First-principles data

| Compound | System | Theory | Remark | Energy relative to AbA BcB stacking at -2 V/nm [meV per unit cell] | Energy relative to AbA BcB stacking at -1 V/nm [meV per unit cell] | Energy relative to AbA BcB stacking at -0.4 V/nm [meV per unit cell] | Energy relative to AbA BcB stacking at 0 V/nm [meV per unit cell] | Energy relative to AbA BcB stacking at 0.4 V/nm [meV per unit cell] | Energy relative to AbA BcB stacking at 1 V/nm [meV per unit cell] |
|---|---|---|---|---|---|---|---|---|---|
| a parallel bilayer of WS2 midway between AbA BcB and AbA CaC stacking | sites lettered from the bottom, anions in capitals, in an applied vertical field D/ε0, positive upward, atoms held fixed | DFT (LDA) | not checked against measurements | 18.30 | 17.95 | 17.72 | 17.58 | 17.42 | 17.19 |
| a parallel bilayer of WSe2 midway between AbA BcB and AbA CaC stacking | sites lettered from the bottom, anions in capitals, in an applied vertical field D/ε0, positive upward, atoms held fixed | rev-vdW-DF2 | not checked against measurements | 16.93 | 16.68 | 16.51 | 16.40 | 16.29 | 16.12 |
| a bilayer of WSSe (Se-W-S from the bottom) on WSSe (S-W-Se from the bottom) midway between AbA BcB and AbA CaC stacking | sites lettered from the bottom, anions in capitals, in an applied vertical field D/ε0, positive upward, atoms held fixed | r²SCAN+rVV10 | not checked against measurements | 13.02 | 12.85 | 12.75 | 12.68 | 12.61 | 12.50 |